First-principles data

(100)-oriented tetragonal ordered Rb0.8K0.2F surface (I4/mmm), 5.9 Å thick film by r2SCAN meta-GGA => computed bandgap 4.96 eV
trigonal AlB2P3 (P3m1), silicon substituting for boron (site 4 of 4), 8.33% Si-doped by HSE06 hybrid DFT => computed widest DOS gap near the Fermi level EF 0.591 eV, computed E_LUMO − E_HOMO 0.000 eV